{"compound": "(0 0 1) monoclinic sodium strontium orthoborate surface", "space_group": "P21/c", "system": "Na-terminated, with O beneath, from the bulk band edges", "method": "HSE", "ionization energy [eV]": 5.14}